DFT results

At the r²SCAN level, a Li11Ni13O32(02-21) slab (R32) shows a surface energy σ of 1.45 J m-2.

At the r²SCAN level, SrV3NSe4 (Pmmn) shows a largest atomic magnetic moment of 1.56 μB, a magnetisation μ0M of 0.00 T and a FM stabilisation energy against the most favourable competing order of -20 meV per magnetic atom.

At the r²SCAN level, Co2NiB2 (Cmmm) shows a G of 125.5 GPa and a modulus of elasticity of 323 GPa.

At the OFR2 level, MnFeCo2 (Pmm2) shows a magnetic moment of 0.00 Bohr magnetons per atom.

At the r2SCAN+rVV10 level, Bi2RuO7 (Cmcm) shows a mass density of 7.02 g/cm3, an E_hull (compound itself excluded from the hull) of 98 meV per atom, a cohesive energy (E_coh) of 4.19 eV/atom and a DOS at EF of 0.14 per eV per atom.

At the r2SCAN+rVV10 level, AuSiNS (C2/c) shows a ΔEf of -0.65 eV/atom.

At the r²SCAN level, CaCuAs (P-6m2) shows a magnetic moment of 0.00 Bohr magnetons per atom.

According to r²SCAN, Y3TiPd12 (Im-3m) has a G of 63 GPa and a modulus of elasticity of 167 GPa.